First-principles data

amorphous SiO2 with 4.1 OH per nm², reaction Ru(C6H6)(chd) → Ru(C6H6)* + chd (Ru(C6H6)(chd) = (benzene)(1,3-cyclohexadiene)ruthenium) at a full inhibitor layer of (dimethylamino)trimethylsilane (bound by SiMe3(NMe2) + H* → SiC3H9* + C2H7N; 2.8 per nm²), less one molecule per cell,, 1.45 nm² cell by optB88-vdW//r²SCAN+rVV10 (remark: not checked against measurements; one patch of a glass that a learned potential made; the slab has a lower form) -> overall reaction energy, separated reactants to separated products 2.83 eV
CH3C(CH2)(CH3)NH2* + O* → CH3C(CH)(CH3)NH2* + OH* step on the (0001) surface of Ru by RPBE//rev-vdW-DF2 (remark: not checked against measurements) -> energy change of the surface reaction, each species adsorbed on its own 0.43 eV
amorphous Si3N4 with 4.3×10¹⁴ cm⁻² NH2 and 4.3×10¹⁴ cm⁻² NH, reaction N-H* + Ru(tmm)(CO)3 → N-Ru(CO)3(tmm·H)* (Ru(tmm)(CO)3 = tricarbonyl(trimethylenemethane)ruthenium) at a full inhibitor layer of acetic acid (bound by AcOH + NH2* → C2H3O2* + NH3; 4.3 per nm²), less one molecule per cell,, 1.16 nm² cell by rev-vdW-DF2//r²SCAN+rVV10 (remark: not checked against measurements; its edge-sharing tetrahedra may be unusually reactive; one patch of a glass that a learned potential made; the slab has a lower form) -> final-state energy with products adsorbed, relative to reactants at infinite separation 0.64 eV
the reaction SiCl3I* → SiCl3* + I* on Ni-terminated δ-Ni2Si(100) (axes b < a < c) by rev-vdW-DF2 (remark: not checked against measurements) -> energy change of the surface reaction, each species adsorbed on its own -1.64 eV